DFT results

Compound	Case	Method	Remark	¹⁷O C_Q [MHz]
amorphous InGaZnO4 with a low mass density of 4.75 g cm⁻³	O atom (bonded to 2 In and 1 Ga; 3.84 Å from the defect) at interstitial H (charge -1; as H on metal; nearest metals Zn at 1.7 Å, In at 2.1 Å, Zn at 2.9 Å, In at 2.9 Å and Ga at 3.3 Å)	HSE06 on r2SCAN geometries	such values missed their lab check; a learned potential made the glass; usually not the lowest form at this charge	5.48